Within DFT (PBEsol), the tetragonal Ni4Ir (110) surface (I4/m, #87) (11.9 Å thick layer) is found to have a magnetic moment of 0.29 μ_B/atom. Within DFT-LDA, a Ge_Al center (site 1 of 6) in monoclinic Al12Nb3Ta (P2/m, #10) (1 of 24 replaced) is found to have an average DOS within approximately ±0.4 eV of the Fermi level of 0.223 states/eV per atom.